Computed values

PBEsol ΔSCF on r²SCAN+rVV10 geometries predicts that a C atom (in C2H6N; bonded to 3 H and N; one of 2 alike) of the adsorbed product of the step SiMe3(NMe2) → SiMe3* + NMe2* on bare Cu(111) slab (adsorption density 1.14 nm⁻²) (remark: not checked against measurements; the product may have lower forms) has a core-level C 1s binding-energy shift (relative to C bonded to 3 H and N in gaseous SiMe3(NMe2), after adding the adsorbate-free surface's work function) of -1.33 eV.
harmonic transition-state theory on optB88-vdW//rev-vdW-DF2 predicts that the dissociation of adsorbed CHCN into adsorbed CH and CN on the Si-terminated CoSi2(111) surface (remark: the same calculation in rev-vdW-DF2 missed its lab check on barriers) has a log10 of the forward rate constant in s⁻¹ (200 °C) of -1.0, a log10 of the forward rate constant in s⁻¹ (300 °C) of 1.4, a log10 of the forward rate constant in s⁻¹ (400 °C) of 3.1 and a log10 of the backward rate constant in s⁻¹ (300 °C, per site at unit coverages) of 9.0.
a collision-limit estimate on ωB97M-V//PBE0-D3(BJ) predicts that the gas-phase reaction InH2Cl → InH2 + Cl (remark: not checked against measurements) has a log10 of an upper bound on the high-pressure rate constant in s⁻¹ (200 °C) of -29.4, a log10 of an upper bound on the high-pressure rate constant in s⁻¹ (300 °C) of -21.5 and a log10 of an upper bound on the high-pressure rate constant in s⁻¹ (400 °C) of -15.9.
LAK on r²SCAN geometries gives a Zn atom (bonded to 4 O; 2.58 Å from the defect) at interstitial H (charge -1; as H on metal; nearest metals Zn at 1.6 Å, In at 1.9 Å, Zn at 2.6 Å, Ga at 3.0 Å and In at 3.3 Å) in non-crystalline InGaZnO4 (remark: such values missed their lab check; a learned potential made the glass; usually not the lowest form at this charge) a quadrupole coupling C_Q of ⁶⁷Zn of 43.7 MHz.
ωB97M-V//ωB97X-D3(BJ) predicts that the gas-phase dissociative ionization e⁻ + PdCp(NH2) → PdCp + NH2⁺ + 2 e⁻ (remark: not checked against measurements; a structure keeps a stray imaginary mode) has a thermochemical threshold energy at 0 K of 13.18 eV.
ωB97X-D3(BJ) predicts that gaseous As(SH)2⁺ (singlet, cation of: bis(sulfanyl)arsenic) has a Hirshfeld charge on the As atom of 0.49 e and a Hirshfeld charge on each sulfanyl ligand of 0.25 e.
r²SCAN+rVV10 gives the reaction [C4H10O3P]* + Mo(CO)6 → [C4H10O3P]Mo(CO)5* + CO at a full inhibitor layer of butylphosphonic acid (bound by BuPO3H2 → PC4H10O3* + ½ H2; 5.4 per nm²), less one molecule per cell, on W(110) (clean surface) (1.48 nm² supercell) (remark: not checked against measurements; the reference layer relaxed to a lower form) a reaction energy (from the separated reactants to the adsorbed products) of 1.43 eV.
r²SCAN + Kubo-Greenwood on PBEsol geometries predicts that H atoms dispersed at random in the lattice interstices of NiAl (Pm-3m) (mean over directions with stationary atoms, 6.1 defects for every 100 sites of the host lattice) (remark: not checked against measurements) has a residual resistivity of 8.2 μΩ cm and a residual resistivity per defect concentration of 1.3 μΩ cm per % of sites.
r²SCAN on HSE06 geometries gives Hf on Si's site next to a vacancy of O in alpha-quartz SiO2 (P3221) (charge -1, spin 1/2, about C1 symmetry, nucleus: O with 2 Si at 1.60 to 1.62 Å, 3.58 Å from the atom with the most spin) (remark: a lower, rearranged state exists) a quadrupole coupling eQVzz/h of ¹⁷O of -5.23 MHz and a net spin on the atom (in its Voronoi cell) of 0.032 electrons.
HSE06 ΔSCF on r²SCAN+rVV10 geometries predicts that a surface Al atom (bonded to 4 N, and to Mg of the adsorbate; 0.9 Å below the adsorbate-free surface's top heavy atom) beside intact adsorbed MgCp2 on clean (10-10) surface of AlN (adsorption density 1.08 nm⁻²) (remark: its lab check passed, but had no case like this; partly dissociated, with a bond stretched by over 18%) has a core-level Al 2p3/2 binding-energy shift (relative to the substrate's own line) of -0.09 eV.
LAK on r²SCAN geometries gives an O vacancy holding one H (charge 0; as H on metal; the missing O was bonded to 1 In, 1 Ga and 1 Zn; nearest metals Zn at 1.9 Å, In at 2.2 Å, Ga at 2.9 Å, Zn at 3.3 Å and Zn at 3.7 Å) in amorphous In-Ga-Zn oxide (In:Ga:Zn = 1:3:2) (remark: not checked against measurements; a learned potential made the glass; this form is never the stable one in HSE06) a standard deviation of the whole ESR pattern from In, Ga and H hyperfine splittings of 274.1 mT, a standard deviation of the whole ESR pattern from In, Ga and H hyperfine splittings (without the nucleus that adds most) of 21.5 mT and a participation ratio of the spin (as a share of a cell of about 170 atoms) of 0.052.
DFT-r2SCAN gives wurtzite GaN with Gd on 8.33% of the cation sites ((0001) film at 0% biaxial strain, one quasi-random Ga44Gd4N48 cell, single domain) (remark: not checked against measurements) an elastic constant C11 of 316 GPa, an elastic constant C12 of 131 GPa, an elastic constant C13 of 105 GPa, an elastic constant C33 of 332 GPa and an elastic constant C44 of 86 GPa.
ωB97M-V//ωB97X-D3(BJ) gives the gas-phase dissociative electron attachment e⁻ + SbPhCl2 → SbPhCl⁻ + Cl (remark: not checked against measurements) a thermochemical threshold energy at 0 K of 1.69 eV.
r²SCAN+rVV10 predicts that wurtzite-type AlN with scandium on 25% of the cation sites, filling adjoining basal planes sequentially (σ = 0, Al36Sc12N48 cell, lowest unconstrained +P → −P path found for 48 f.u.) has a volume per cation site (at the transition state) of 23.08 Å³, a c/a ratio (at the transition state) of 1.644 and a calculated band gap (at the transition state) of 3.44 eV.
DFT-r2SCAN gives shear displacement of 1/2[1-11] across the (110) slip plane in MoSi2 (I4/mmm) (2.33 Å between the planes across the cut, 3% out-of-plane tensile strain, constant-stress enthalpy including the work term of the normal load) (remark: not checked against measurements) a unstable stacking fault energy (also relaxed sideways) of 1996 mJ/m² and a fraction of the slip at the energy's maximum (also relaxed sideways) of 0.27.
rev-vdW-DF2 gives the dissociation of MoO(NH)(OH)* into MoO(OH)* and NH* on Mo/N-terminated β-Mo2N(001) a Mo-N distance in the transition state (breaking bond) of 2.73 Å, a magnitude of the transition state's imaginary frequency (rigid slab) of 92 cm-1, a net Bader charge on the adsorbate in the transition state of -1.42 e and a zero-point correction to the forward barrier of -0.02 eV.